{"formula": "FePt3Ni8", "sg": "P2/m", "xc": "AM05", "DOS within ~0.4 eV of E_F [states/eV per atom]": 1.351, "spin polarisation of the electronic states near the Fermi level [%]": -48.89, "largest local magnetic moment (spin contribution) [Bohr magnetons]": 2.921}
{"formula": "LaPt2SiZn", "sg": "No. 129", "xc": "HSE06", "DOS within ~0.4 eV of E_F [states/eV per atom]": 0.554}
{"formula": "PtCu8", "sg": "I4/mmm", "case": "neutral Cu vacancy (next to 10 Cu and 2 Pt), 27-atom cell", "xc": "PBEsol", "DOS within ~0.4 eV of E_F [states/eV per atom]": 0.337}
{"formula": "Nb2RhV", "sg": "No. 131", "case": "substitutional Mo impurity at the vanadium site, site fraction 1/8", "xc": "PBEsol", "DOS within ~0.4 eV of E_F [states/eV per atom]": 1.035}
{"formula": "TaW2Mo5", "sg": "I4/mmm", "case": "V substituting for W, 1 in 8", "xc": "r2SCAN", "DOS within ~0.4 eV of E_F [states/eV per atom]": 0.456}
{"formula": "Cu4ErPd", "sg": "No. 216", "xc": "HISS", "remark": "doubtful: the run may have ended in a false, metastable or unconverged electronic or spin state", "DOS within ~0.4 eV of E_F [states/eV per atom]": 0.937, "spin polarisation of the electronic states near the Fermi level [%]": -60.56, "largest local magnetic moment (spin contribution) [Bohr magnetons]": 2.817}
{"formula": "AgCu4Ga3Y2", "sg": "No. 115", "case": "neutral Y-site vacancy, supercell size: 30 atoms", "xc": "LDA", "DOS within ~0.4 eV of E_F [states/eV per atom]": 0.520}
{"formula": "BaSr4La", "sg": "Amm2", "xc": "PBEsol", "DOS within ~0.4 eV of E_F [states/eV per atom]": 1.690}
{"formula": "VCr5", "sg": "Cmmm", "case": "neutral Cr vacancy (next to 8 Cr), 24-atom cell", "xc": "PBEsol", "DOS within ~0.4 eV of E_F [states/eV per atom]": 0.784}
{"formula": "Sc3Ir2Co", "sg": "P-3m1", "xc": "r²SCAN+rVV10", "DOS within ~0.4 eV of E_F [states/eV per atom]": 0.335, "spin polarisation of the electronic states near the Fermi level [%]": 7.37, "largest local magnetic moment (spin contribution) [Bohr magnetons]": 1.361}
{"formula": "Ag5CaF8", "sg": "No. 82", "case": "substitutional Au impurity at the Ag site (4-fold site), site fraction 1/10", "xc": "MGGAC", "DOS within ~0.4 eV of E_F [states/eV per atom]": 0.194}
{"formula": "ordered CaCu2Si0.5Ge0.5", "sg": "No. 164", "case": "substitutional Pd impurity at the Cu site (next to 3 Cu and 3 Si), site fraction 1/16", "xc": "OFR2", "DOS within ~0.4 eV of E_F [states/eV per atom]": 0.375}
{"formula": "C2Mo3N2Ru", "sg": "No. 164", "case": "substitutional Sn impurity at the Mo site (next to 3 C and 3 N), site fraction 1/12", "xc": "PBEsol", "DOS within ~0.4 eV of E_F [states/eV per atom]": 0.584}
{"formula": "Ag5O6Pb2", "sg": "No. 162", "xc": "PBEsol", "DOS within ~0.4 eV of E_F [states/eV per atom]": 0.116}
{"formula": "NbO6Pb2Ti", "sg": "No. 123", "case": "substitutional Sn impurity at the Pb site, site fraction 1/8", "xc": "HSE12", "DOS within ~0.4 eV of E_F [states/eV per atom]": 0.224}
{"formula": "AuIn3Pd12", "sg": "No. 123", "case": "neutral Pd-site vacancy (site 3 of 5), supercell size: 32 atoms", "xc": "PBEsol", "DOS within ~0.4 eV of E_F [states/eV per atom]": 0.800}